## monoclinic AgAl3Cu2S6 in C2
r2SCAN+D3(BJ)-ATM results
remark: doubtful: it includes the strain energy of another functional's geometry
mixing energy relative to CuAlS2 and AgAlS2 in the P-4m2 structure: 13.30 meV/atom